{"formula": "KLiTe", "sg": "P4/nmm", "xc": "PET-OMat-S (machine-learned potential)", "bulk modulus [GPa]": 19}